| compound | space group | system | functional | remark | weak-field ordinary Hall coefficient at 295 K with the magnetic field along the a axis [×10⁻¹⁰ m³/C] | ordinary Hall coefficient for B ∥ b and ωcτ ≪ 1 at 295 K (RH < 0 for electrons) [×10⁻¹⁰ m³/C] | ordinary Hall resistivity per unit field ρH/B at 295 K for weak B along c (negative for electron-like conduction) [×10⁻¹⁰ m³/C] | orientationally averaged weak-field ordinary Hall coefficient at 295 K [×10⁻¹⁰ m³/C] |
|---|---|---|---|---|---|---|---|---|
| orthorhombic Zr2CuSi4 | Cmcm, #63 | r2SCAN structure, axes c < a < b | PBEsol + Boltzmann transport with a constant relaxation time | the same calculation in r2SCAN missed its lab check on Hall coefficients for a constant mean free path; a component's sign depends on the scattering that is assumed; so anisotropic that a polycrystal's value can lie far from the mean | 7.72 | -0.801 | 10.8 | 5.90 |